Computed values

Calculations on L12 TiPd3 ((111) biaxial strain, ε = +1.5%) with MEAM (force field) yield a lowest zone-center optical phonon frequency (negative if imaginary) of 124.6 cm⁻¹.
With MACE-MPA-0 (machine-learned potential), we obtain for SrPtGa3 (I4mm) (at 5 GPa) a cell volume per atom of 19.6 Å3/atom.